DFT results

compound	case	theory	remark	result
bare tungsten(110)	reaction [C2H3O2]* + Mo(NMe2)4 → NMe2* + [C2H3O2]Mo(NMe2)3* (Mo(NMe2)4 = tetrakis(dimethylamido)molybdenum) at a full inhibitor layer of acetic acid (bound by AcOH → C2H3O2* + ½ H2; 7.4 per nm²), lateral cell area 1.48 nm², under 10 Pa of gas	transition-state theory on r2SCAN+rVV10	not checked against measurements; from a constrained structure, not a true saddle; the final products' energy is unknown; with estimated vibrations	log₁₀ of the net reaction rate per surface site (s⁻¹) at 150 °C, side reactions ignored -100.1; log₁₀ of the net reaction rate per surface site (s⁻¹) at 250 °C, side reactions ignored -82.1; log₁₀ of the net reaction rate per surface site (s⁻¹) at 350 °C, side reactions ignored -69.9
dehydrated a-SiO<sub>2</sub> (1.4 free OH nm⁻², strained and exposed Si)	reaction MoCl5 → MoCl4* + Cl* at a full inhibitor layer of (dimethylamino)trimethylsilane (bound by SiMe3(NMe2) → SiC3H9* + C2H6N*; 0.7 per nm²), lateral cell area 1.45 nm², under 10 Pa of gas	transition-state theory on optB88-vdW//r2SCAN+rVV10	not checked against measurements; one patch of a glass that a learned potential made; the product can fall back, so it assumes a further step that takes 1 s; the slab has a lower form; with estimated vibrations	log₁₀ of the net reaction rate per surface site (s⁻¹) at 250 °C, side reactions ignored -2.5; log₁₀ of the net reaction rate per surface site (s⁻¹) at 400 °C, side reactions ignored -4.8; log₁₀ of the net reaction rate per surface site (s⁻¹) at 550 °C, side reactions ignored -6.3
bare ruthenium(0001)	reaction Ru(EtCp)(dmpd) → C14H19Ru* + H* (by C-H scission; Ru(EtCp)(dmpd) = (2,4-dimethylpentadienyl)(ethylcyclopentadienyl)ruthenium) at a full inhibitor layer of aniline (bound by aniline → C6H6N* + ½ H2; 1.9 per nm²), less one molecule per cell,, lateral cell area 1.57 nm², under 10 Pa of gas	transition-state theory on optB88-vdW//r2SCAN+rVV10	not checked against measurements; with estimated vibrations	log₁₀ of the net reaction rate per surface site (s⁻¹) at 150 °C, side reactions ignored 4.2; log₁₀ of the net reaction rate per surface site (s⁻¹) at 250 °C, side reactions ignored 4.1; log₁₀ of the net reaction rate per surface site (s⁻¹) at 350 °C, side reactions ignored 4.1
β-Si<sub>3</sub>N<sub>4</sub>(0001) with mixed OH/NH termination (6.0 and 6.0 groups per nm², respectively)	reaction Mo(cht)(CO)3 → Mo(cht)(CO)2* + CO (Mo(cht)(CO)3 = tricarbonyl(cycloheptatriene)molybdenum), lateral cell area 1.50 nm², under 10 Pa of gas	transition-state theory on HSE06-D3(BJ)//r2SCAN+rVV10	r2SCAN+rVV10 missed its lab check on sticking probabilities; a higher saddle may lie on the way; the slab has a lower form	log₁₀ of the net reaction rate per surface site (s⁻¹) at 150 °C, side reactions ignored -10.8; log₁₀ of the net reaction rate per surface site (s⁻¹) at 250 °C, side reactions ignored -9.0; log₁₀ of the net reaction rate per surface site (s⁻¹) at 350 °C, side reactions ignored -7.8; log₁₀ of the net reaction rate per surface site (s⁻¹) at 450 °C, side reactions ignored -6.9
bare TiN(100)	reaction Mo(MeCp)(CO)2(NO) → Mo(MeCp)(CO)2(NO)* (between the inhibitors; Mo(MeCp)(CO)2(NO) = dicarbonyl(methylcyclopentadienyl)(nitrosyl)molybdenum) at a full inhibitor layer of bis(dimethylamino)dimethylsilane (bound by SiMe2(NMe2)2 → SiC4H12N* + C2H6N*; 1.1 per nm²), 1.78 nm² cell, gas at 10 Pa	transition-state theory on optB88-vdW//r2SCAN+rVV10	not checked against measurements; from a constrained structure, not a true saddle; its electronic state is in doubt; the top may be a constrained point on the way into the layer; with estimated vibrations	log₁₀ of the net reaction rate per surface site (s⁻¹) at 150 °C, side reactions ignored -0.4; log₁₀ of the net reaction rate per surface site (s⁻¹) at 250 °C, side reactions ignored -0.7; log₁₀ of the net reaction rate per surface site (s⁻¹) at 350 °C, side reactions ignored -1.2
OH-terminated amorphous Al<sub>2</sub>O<sub>3</sub> (7.2 OH nm⁻²)	reaction [C2H5S2]* + MoO2Cl2 → Cl* + [C2H5S2]MoO2Cl at a full inhibitor layer of 1,2-ethanedithiol (bound by ethanedithiol + OH* → C2H5S2* + H2O; 2.7 per nm²), less one molecule per cell,, lateral cell area 1.11 nm², under 10 Pa of gas	transition-state theory on optB88-vdW//r2SCAN+rVV10	not checked against measurements; one patch of a glass that a learned potential made; the slab has a lower form; with estimated vibrations	log₁₀ of the net reaction rate per surface site (s⁻¹) at 250 °C, side reactions ignored 4.1; log₁₀ of the net reaction rate per surface site (s⁻¹) at 400 °C, side reactions ignored 3.5; log₁₀ of the net reaction rate per surface site (s⁻¹) at 550 °C, side reactions ignored 2.7
OH-terminated amorphous HfO<sub>2</sub> (6.7 OH nm⁻²)	reaction O-[C3H9Si]* + HfCl4 → O-HfCl3* + [C3H9Si]Cl at a full inhibitor layer of (dimethylamino)trimethylsilane (bound by SiMe3(NMe2) + H* → SiC3H9* + C2H7N; 2.5 per nm²), less one molecule per cell,, lateral cell area 1.19 nm², under 10 Pa of gas	transition-state theory on rev-vdW-DF2//r2SCAN+rVV10	not checked against measurements; one patch of a glass that a learned potential made; with estimated vibrations	log₁₀ of the net reaction rate per surface site (s⁻¹) at 150 °C, side reactions ignored -13.2; log₁₀ of the net reaction rate per surface site (s⁻¹) at 250 °C, side reactions ignored -8.2; log₁₀ of the net reaction rate per surface site (s⁻¹) at 350 °C, side reactions ignored -4.7
bare copper(111)	reaction [C4H4N]* + HfCl4 → Cl* + [C4H4N]HfCl3* at a full inhibitor layer of pyrrole (bound by pyrrole → C4H4N* + ½ H2; 4.0 per nm²), lateral cell area 1.48 nm², under 10 Pa of gas	transition-state theory on r2SCAN+rVV10	not checked against measurements; an unconfirmed saddle; with estimated vibrations	log₁₀ of the net reaction rate per surface site (s⁻¹) at 150 °C, side reactions ignored 4.2; log₁₀ of the net reaction rate per surface site (s⁻¹) at 250 °C, side reactions ignored 4.1; log₁₀ of the net reaction rate per surface site (s⁻¹) at 350 °C, side reactions ignored 4.1